DFT results

A Ga atom (with a share of the trapped electrons; neighbours O at 1.86, 1.89 and 1.91 Å; nearest metal Ga at 2.53 Å; 1.38 Å from the defect) at an O vacancy (charge 0; the missing O was bonded to 2 Ga and 1 Zn; nearest metals Ga at 1.4 Å, Ga at 1.5 Å, Zn at 2.8 Å, In at 2.9 Å and In at 3.4 Å) in InGaZnO₄ with an amorphous structure was studied in r2SCAN meta-GGA (remark: not checked against measurements; a learned potential made the glass; includes a lasting rearrangement of the glass; with the core hole its sign may differ), where its initial-state gallium 1s core-electron binding energy minus its mean value in the film without defects equals -0.04 eV and its Ga 1s binding energy shift without final-state effects, relative to the same atom in the absence of the defect equals 0.33 eV. Within r²SCAN on r²SCAN+rVV10 geometries, a C atom (in C8H23HfN4; bonded to 3 H and N; C-N 1.47 Å; one of 2 alike) of the adsorbed product of the step O-Hf(NEtMe)3* + Me2NNH2 → O-Hf(NEtMe)2(NHNMe2)* + HNEtMe (earlier: Hf(NEtMe)4 binds at O-H and loses NEtMe as HNEtMe) on OH-terminated α-cristobalite SiO₂(101) bearing 4.9 single Si–OH groups per square nanometer (surface coverage 0.61 nm⁻²) (remark: the product may have lower forms) is found to have a ground-state Bader charge of C of 0.31 e, an atoms-in-molecules (AIM) charge on C with the core vacancy present and its charge counted of -0.80 e, a gain in QTAIM electron population of the adsorbate due to the core hole (exaggerates the charge transfer) of 0.09 and a spread of the C 1s initial-state shifts across like atoms (highest minus lowest) of 0.27 eV. Within transition-state theory on PBEsol with r²SCAN+rVV10's prefactor, an isolated Co adatom on a pseudomorphic Mo monolayer on Ru(0001) (remark: not checked against measurements; functionals disagree on its spin; the added element's arrangement is assumed) is found to have a rate constant k_hop(25 °C) per path, easiest direction of 1.7e+07 s⁻¹, a rate constant k_hop(100 °C) per path, easiest direction of 2e+08 s⁻¹, a rate constant k_hop(250 °C) per path, easiest direction of 3.3e+09 s⁻¹ and a rate constant k_hop(400 °C) per path, easiest direction of 1.6e+10 s⁻¹.